Within r²SCAN, KNaSO4 (P3, trigonal) is found to have a magnetization M of 0.0 Bohr magnetons per atom.